Within PBEsol on HSE06 geometries, interstitial H in HfZrO4 in Pc (polar orthorhombic phase, Hf and Zr in alternate (001) planes, charge 0, spin 1/2, about C1 symmetry, nucleus: Zr with 7 O at 2.05 to 2.25 Å, 3.53 Å from the atom with the most spin) (remark: hardly checked against measurements for such a metal; this charge is never the stable one; much of the isotropic part may be the PAW potential's error; the isotropic part is numerically unsure by about 3 MHz; the orbital term is left out, and may be large; the isotropic part lacks core polarization) is found to have an isotropic ⁹¹Zr hyperfine coupling a of -12.4 MHz.
the gas-phase reaction HfCl<sub>4</sub> + H<sub>2</sub>O<sub>2</sub> → Hf(OOH)Cl<sub>3</sub> + HCl was studied in ωB97X-D3(BJ), where its activation entropy at 298 K and 1 bar (from separated reactants, singlet path) equals -160.0 J/(mol K) and its zero-point contribution to the activation enthalpy (from separated reactants, singlet path) equals -6.0 kJ/mol.
Within PBEsol (partly with r²SCAN force constants) + T-matrix and Boltzmann transport, the point defect Ni<sub>i</sub> in diamond (C) (neutral) (remark: the same calculation in r2SCAN missed its lab check; from a small supercell, whose images affect the defect strongly) is found to have a threshold defect concentration (lowering the lattice thermal conductivity at 300 K by 10%) of 1e+18 cm⁻³ and a threshold defect concentration (lowering the lattice thermal conductivity at 300 K by 50%) of 1.4e+19 cm⁻³.
atomic P adsorbed on Si-terminated hexagonal MoSi2(10-11) was studied in optB88-vdW//rev-vdW-DF2 (remark: the same calculation in rev-vdW-DF2 missed its lab check), where its formation energy (against PH3(g) and H2(g)) equals -1.18 eV.
An O atom (bonded to 1 In, 1 Ga and 2 Zn; 3.85 Å from the defect) at interstitial H (charge -1; as a hydroxyl; nearest metals Zn at 2.4 Å, In at 2.5 Å, In at 2.6 Å, In at 2.9 Å and In at 3.1 Å) in amorphous In-Ga-Zn-O (In:Ga:Zn = 5:1:3) was studied in DFT (r2SCAN) (remark: such values missed their lab check; a learned potential made the glass; it may ionize in a larger cell; metals trap two of the electrons, and in HSE06 such forms are almost never as stable as charge +1; includes a lasting rearrangement of the glass), where its quadrupole coupling C_Q of ¹⁷O equals -2.42 MHz and its field-gradient asymmetry η equals 0.39.
Within DFT (PBEsol), La-doped m-ZrO<sub>2</sub> (P21/c), 6.25 cat% La, with 1.56% compensating O vacancies (clamped to the polar phase's (001) plane at -1% biaxial strain, in its own lowest orientation, one quasi-random Zr30La2O63 cell) (remark: not checked against measurements) is found to have a mean static permittivity (at fixed strain) of 20.8, a static permittivity normal to the film (at fixed strain, with its long axis along the film's normal and its twofold axis in the film's plane) of 17.7, a mean optical permittivity of 5.31, a lowest principal static permittivity (at fixed strain) of 17.5, a middle principal static permittivity (at fixed strain) of 22.1 and a highest principal static permittivity (at fixed strain) of 23.0.
The point defect C<sub>N</sub> in wurtzite AlN in P6<sub>3</sub>mc, No. 186 (charge -1, no free-carrier scattering, averaged over directions) was studied in HSE06 (partly with r²SCAN force constants) + T-matrix and Boltzmann transport (remark: the same calculation in r2SCAN missed its lab check on dopants that give free carriers; the defect's scattering is probably a little low; the change in the bonds probably reaches beyond the atoms calculated), where its lattice thermal conductivity at 300 K (1e17 defects/cm³) equals 340 W/(m K), its lattice thermal conductivity at 300 K (1e18 defects/cm³) equals 340 W/(m K), its lattice thermal conductivity at 300 K (1e19 defects/cm³) equals 335 W/(m K), its lattice thermal conductivity at 300 K (1e20 defects/cm³) equals 299 W/(m K) and its lattice thermal conductivity at 300 K (1e21 defects/cm³) equals 183 W/(m K).
Within DFT (r2SCAN), an O atom (bonded to 4 Zn; to 1 Ga and 2 Zn without the defect; 3.77 Å from the defect) at an O vacancy holding one H (charge -1; as H on metal; the missing O was bonded to 2 Ga and 2 Zn; nearest metals Ga at 1.8 Å, Zn at 2.6 Å, Zn at 2.8 Å, Zn at 3.3 Å and Zn at 3.4 Å) in amorphous gallium-zinc oxide (1:2 Ga:Zn) (remark: not checked against measurements; a learned potential made the glass; metals trap two of the electrons, and in HSE06 such forms are almost never as stable as charge +1; includes a lasting rearrangement of the glass; without the cell's charged background, about 0.2 eV higher per unit of positive charge; with the core hole its sign may differ) is found to have an initial-state O 1s binding-energy shift (relative to its element's mean in the defect-free film) of -0.72 eV and an initial-state O 1s binding-energy shift (relative to the same atom without the defect) of -0.62 eV.
Within transition-state theory on rev-vdW-DF2//r²SCAN+rVV10, the reaction O-H* + HfCl4 → O-HfCl3* + HCl (first ligand exchange) on 4H-SiC(0001), with one OH on each top Si atom (0.98 nm² cell) (remark: r2SCAN+rVV10 missed its lab check on barriers; on the hexagonally stacked one of this polytype's two terraces) is found to have a log10 of the rate of crossing the barrier in s⁻¹ (from the gas at 1 Torr, per free site, 400 °C) of 4.0, a log10 of the rate constant of crossing the barrier in s⁻¹ (from the adsorbed state, 100 °C) of 10.4, a log10 of the rate constant of crossing the barrier in s⁻¹ (from the adsorbed state, 200 °C) of 10.8, a log10 of the rate constant of crossing the barrier in s⁻¹ (from the adsorbed state, 300 °C) of 11.1 and a log10 of the rate constant of crossing the barrier in s⁻¹ (from the adsorbed state, 400 °C) of 11.3.
Within rev-vdW-DF2, CH<sub>3</sub>CHCHC(CH<sub>3</sub>)O on Co/Si-terminated CoSi(100) (remark: this method missed its lab check on binding energies) is found to have a harmonic free energy of adsorption at 10 Pa (200 °C) of -0.72 eV, a harmonic free energy of adsorption at 10 Pa (300 °C) of -0.41 eV and a harmonic free energy of adsorption at 10 Pa (400 °C) of -0.11 eV.
The reaction O-H* + (O)2SiHCl* → (O)3SiH* + HCl (later ligand exchange; following O-H* + SiHCl3 → O-SiHCl2* + HCl and then O-H* + O-SiHCl2* → (O)2SiHCl* + HCl; the grafted Si is bonded to two O of the surface) on amorphous SiO2 with 4.1 OH per nm² (1.45 nm² cell) was studied in ωB97M-V//r²SCAN+rVV10 (remark: r2SCAN+rVV10 missed its lab check on barriers; may be largely strain; one patch of a glass that a learned potential made), where its activation barrier equals 2.27 eV and its reverse barrier (from the adsorbed products) equals 0.55 eV.
the aqueous cleavage of the Si-Sb bond of SiH2(OH)-SbH2 (a cluster model of antimony-doped silicon) by HF2⁻ (3 further explicit waters, etchant at 1 mol/L, associative path) was studied in ωB97M-V/SMD//B3LYP-D4 (remark: this method missed its lab check; the vibrations don't confirm a saddle), where its electronic energy of the first transition state relative to the separated reactants (Si-F forms) equals -10.6 kJ/mol.
Within DFT (PBEsol), a single Ti adatom on bare TaC(100) (unreacted with the surface) (remark: the same calculation in r2SCAN+rVV10 missed its lab check) is found to have a binding energy against the free atom (positive if bound) of 4.33 eV.
Within B3LYP-D4/C-PCM, the second intermediate in the aqueous cleavage of the Si-O bond of Si(CH3)(OH)2-OH (a cluster model of a low-k organosilicate) by H3PO4 (3 further explicit waters, etchant at 1 mol/L, associative path; at this point: adduct) is found to have a Si-O distance (bond to the leaving group) of 2.021 Å.
Within transition-state theory on rev-vdW-DF2//r²SCAN+rVV10, the reaction MoOF4 → MoOF3* + F* on clean Cu(111) (0.88 nm² cell, gas at 10 Pa) (remark: this method missed its lab check on sticking probabilities; the product can fall back, so it assumes a further step that takes 1 s; the saddle may be that of another motion) is found to have a log10 of the net rate per site in s⁻¹, ignoring competing reactions (150 °C) of -13.4, a log10 of the net rate per site in s⁻¹, ignoring competing reactions (250 °C) of -13.2, a log10 of the net rate per site in s⁻¹, ignoring competing reactions (350 °C) of -13.0 and a log10 of the net rate per site in s⁻¹, ignoring competing reactions (450 °C) of -12.9.
Within DFT (r2SCAN), an In atom (with a share of the trapped electrons; neighbours O at 2.13, 2.18, 2.25 and 2.30 Å; nearest metal In at 2.84 Å; 4.41 Å from the defect) at interstitial H (charge -1; as a hydroxyl; nearest metals In at 2.4 Å, In at 2.5 Å, In at 2.8 Å, In at 2.9 Å and In at 2.9 Å) in amorphous In-Ga-Zn-O (In:Ga:Zn = 4:1:1) (remark: a learned potential made the glass; it may ionize in a larger cell; metals trap two of the electrons, and in HSE06 such forms are almost never as stable as charge +1; includes a lasting rearrangement of the glass) is found to have a gain of s electrons in the atom's sphere (relative to the same atom without the defect) of 0.11.